When Au4Ag7Sb (C2/m, monoclinic) is calculated with r²SCAN, the interband ε2 (3 eV) is 5.8 and the interband ε2 (5 eV) is 4.4. When Ta2PdSe4S2 (C2/m) is calculated with r2SCAN+rVV10, the interband ε2 (0.5 eV) is 18, the interband ε2 (0.75 eV) is 6.9, the interband ε2 (1 eV) is 7.2, the interband ε2 (1.25 eV) is 6.3, the interband ε2 (1.5 eV) is 5.8 and the interband ε2 (2 eV) is 7.5. When Rh4Ni3SrO12 (Im-3, cubic) is calculated with r2SCAN+U, the interband ε2 (0.5 eV) is 24, the interband ε2 (0.75 eV) is 8.3, the interband ε2 (1 eV) is 6.5, the interband ε2 (1.25 eV) is 2.3, the interband ε2 (1.5 eV) is 2.3 and the interband ε2 (2 eV) is 6.3. We ran r²SCAN on Ni4Co4Fe (I4/mmm, tetragonal) and found that its interband ε2 (0.5 eV) is 69, its interband ε2 (0.75 eV) is 40, its interband ε2 (1 eV) is 30, its interband ε2 (1.25 eV) is 28, its interband ε2 (1.5 eV) is 28 and its interband ε2 (2 eV) is 22. When In3Se (Imma, orthorhombic) is calculated with r2SCAN+rVV10, the interband ε2 (0.5 eV) is 60, the interband ε2 (0.75 eV) is 44, the interband ε2 (1 eV) is 34, the interband ε2 (1.25 eV) is 29, the interband ε2 (1.5 eV) is 25 and the interband ε2 (2 eV) is 21. We ran r²SCAN on Al6Ga12Zn (R-3, rhombohedral) and found that its interband ε2 (0.5 eV) is 229, its interband ε2 (0.75 eV) is 131, its interband ε2 (1 eV) is 85, its interband ε2 (1.25 eV) is 56, its interband ε2 (1.5 eV) is 40 and its interband ε2 (2 eV) is 23. We ran r²SCAN on Ni12Sc2Si7 (P-3, trigonal) and found that its interband ε2 (0.5 eV) is 78, its interband ε2 (0.75 eV) is 65, its interband ε2 (1 eV) is 43, its interband ε2 (1.25 eV) is 26, its interband ε2 (1.5 eV) is 20 and its interband ε2 (2 eV) is 18. When SrGa2Al6 (P4/mmm) is calculated with r²SCAN, the interband ε2 (0.5 eV) is 59, the interband ε2 (0.75 eV) is 47, the interband ε2 (1 eV) is 50, the interband ε2 (1.25 eV) is 54, the interband ε2 (1.5 eV) is 47 and the interband ε2 (2 eV) is 42. We ran r²SCAN on Ga3Zn4La2Si (P-4m2, tetragonal) and found that its interband ε2 (3 eV) is 18 and its interband ε2 (5 eV) is 7.7. When SnRh4Hf2Mg (R-3m, rhombohedral) is calculated with r²SCAN, the interband ε2 (3 eV) is 12 and the interband ε2 (5 eV) is 15. When Al2CuHf (Cmcm, orthorhombic) is calculated with r²SCAN, the interband ε2 (0.5 eV) is 47, the interband ε2 (0.75 eV) is 47, the interband ε2 (1 eV) is 36, the interband ε2 (1.25 eV) is 26, the interband ε2 (1.5 eV) is 23 and the interband ε2 (2 eV) is 17. We ran r²SCAN on CuSbS (Pmn21) and found that its interband ε2 (3 eV) is 12 and its interband ε2 (5 eV) is 6.7.